DFT results

AlF7Na2Ni weberite | r2SCAN | largest atomic spin magnetic moment 1.770 μ_B; vs experiment: AlF7Na2Ni (phase not stated): ordered moment = 1.1 μB (for Ni, 4.2 K, neutron diffraction)
trigonal MnOSZn (P3m1), uniaxial strain ∥ [0001]: -0.75% | PBE+U | largest atomic spin magnetic moment 4.512 μ_B
tetragonal Ca2FePd2Sb4 (I4/mmm) | PBE | largest atomic spin magnetic moment 2.170 μ_B
monoclinic Cu9Eu2Mn3P7 (Pm) | PBE+U | largest atomic spin magnetic moment 6.680 μ_B
Sr2MnSnO6 (P4/mmm) | PBEsol (remark: not the ground state) | largest atomic spin magnetic moment 2.656 μ_B
GeCrTe3, sheet, +4% biaxial strain in its plane | PBE | largest atomic spin magnetic moment 2.910 μ_B | total energy per atom referenced to zero strain 25.90 meV/atom | avg. in-plane σ2D (tension > 0) 2.421 N/m
triclinic La2MnO6Si (P-1) | PBE (remark: not the ground state) | largest atomic spin magnetic moment 4.042 μ_B
orthorhombic CoO8Sr4Ta (Cmmm) | PBE+U | largest atomic spin magnetic moment 0.000 μ_B